We ran HSE06 on r²SCAN geometries on an O atom (bonded to 3 Ga and 1 Zn; to 3 Ga without the defect; 3.77 Å from the defect) at an O vacancy (charge +2; the missing O was bonded to 1 In, 2 Ga and 1 Zn; nearest metals Ga at 2.1 Å, In at 2.2 Å, Ga at 2.3 Å, Zn at 2.4 Å and Ga at 3.6 Å) in amorphous InGaZnO4 generated with a cooling rate of 270 K/ps (remark: such values missed their lab check; a learned potential made the glass) and found that its quadrupole coupling C_Q of ¹⁷O is -4.36 MHz.